## WNi9Ge2 in P4/mmm
r2SCAN results
ε<sub>1</sub> at 633 nm: -9.0
imaginary part of the dielectric constant at a wavelength of 633 nm: 29

## In<sub>3</sub>Ca<sub>5</sub> in P-62m
r2SCAN results
ε<sub>1</sub> at 633 nm: -6.8
imaginary part of the dielectric constant at a wavelength of 633 nm: 10

## Ga<sub>8</sub>InZn<sub>6</sub> in R-3
r2SCAN results
ε<sub>1</sub> at 633 nm: -41
imaginary part of the dielectric constant at a wavelength of 633 nm: 33

## Rh<sub>4</sub>Mn<sub>3</sub>Sc in Im-3m
r2SCAN results
ε<sub>1</sub> at 633 nm: -3.7
imaginary part of the dielectric constant at a wavelength of 633 nm: 18

## AlCu<sub>2</sub>Sc in Fm-3m
r2SCAN results
ε<sub>1</sub> at 633 nm: -5.9
imaginary part of the dielectric constant at a wavelength of 633 nm: 16

## ZnAg<sub>2</sub>Mg<sub>2</sub>Sc<sub>5</sub> in P4/mbm
r2SCAN results
ε<sub>1</sub> at 633 nm: -4.9
imaginary part of the dielectric constant at a wavelength of 633 nm: 16

## SnIr<sub>2</sub>Ca<sub>2</sub> in Immm
r2SCAN results
ε<sub>1</sub> at 633 nm: -0.10
imaginary part of the dielectric constant at a wavelength of 633 nm: 18

## Au<sub>8</sub>AgCu<sub>2</sub> in Cmmm
r2SCAN results
ε<sub>1</sub> at 633 nm: -11
imaginary part of the dielectric constant at a wavelength of 633 nm: 7.4